compound & space group & system & theory & vacuum work function [eV] \\
\hline
trigonal BaLa2Se3 & P-3m1 & (10-10)-oriented surface, 3.8 Å slab & r2SCAN+rVV10 & 3.1 \\
tetragonal Ga4Nb2Ti & I4/mmm & (101)-oriented surface, 8.4 Å slab & HSE06 & 4.5 \\